r2SCAN run on Ca2HgZnS4 [I-42m, No. 121] finished: formation energy = -1.32 eV/atom
r2SCAN+rVV10 run on rosiaite-type CaSb2O6 finished: density = 5.31 g/cm³, cohesive energy = 4.90 eV/atom
r2SCAN+rVV10 run on Sc2Ta3Ge4 [P2_1/c, No. 14] finished: calculated band gap = 0.00 eV
r2SCAN run on Sb3AsSe6 [R3, No. 146] finished: magnetic moment = 0.00 μB/atom
r2SCAN run on Cs4K2Au [I4/mmm, No. 139] finished: magnetic moment = 0.00 μB/atom
the study of adsorption in HSE06 (starting from r2SCAN's structures) run on (010)-oriented LaMoO4 surface [C2/c, No. 15] finished: adsorption energy of H2O by HSE06 = -0.84 eV
r2SCAN run on (11-21)-oriented ErRhSn surface [P-62m, No. 189] finished: surface energy = 1.23 J/m2
r2SCAN run on RhCu47Sn16 [Cm] finished: density = 9.20 g/cm³, energy above competing phases = 37 meV/atom, cohesive energy = 3.74 eV/atom, states at Fermi level = 0.27 per eV per atom
r2SCAN+rVV10 run on TlHoSe2 [R-3m, No. 166] finished: formation energy = -1.61 eV/atom
RPBE run on (0001)-oriented Ti5Al2C3 MAX phase surface finished: adsorption energy of H by RPBE = -1.29 eV, adsorption energy of OH by RPBE = -2.41 eV, adsorption energy of H less that of OH by RPBE = 1.12 eV
r2SCAN run on NbW3Mo2 [Imma, No. 74] finished: elongation of the equilibrium shape = 1, flatness of the equilibrium shape = 1.02, mean surface energy of the equilibrium shape = 3.291 J/m², formation energy of a 5 nm particle = 0.356 eV per atom, sphericity of the equilibrium shape = 0.95
r2SCAN run on Er5Ge3C [P63/mcm], (10-11) surface finished: work function = 2.91 eV